Computed values

Crystal; Symmetry; Case; Method; g(E_F), electronic density of states per atom at the Fermi level [states/(eV atom)]
NiAl (nickel monoaluminide); Pm-3m, #221; random distribution of Pt on the Ni sublattice, defect-to-lattice-site ratio 25.0:100, corresponding to 50% of the nickel positions; DFT (PBEsol); 0.36